First-principles data

Compound	Symmetry	Method	Main component V_zz of the EFG tensor at Si [×10²¹ V/m²]	Si-site field-gradient asymmetry parameter
Y4Ni3Si	Pmm2	r²SCAN	-1.17	0.07